compound  symmetry  theory  density of states within about 0.2 eV of the Fermi level [states/eV per atom]  Drude plasma energy (mean over directions) [eV]  Drude plasma energy (in the basal plane) [eV]  Drude plasma energy (along c) [eV]  resistivity times mean free path, ρλ (mean over directions) [10⁻¹⁶ Ω m²]  resistivity times mean free path, ρλ (in the basal plane) [10⁻¹⁶ Ω m²]
Y2CdCu3  P4mm  r²SCAN  0.271  3.768  4.177  2.774  24.45  20.47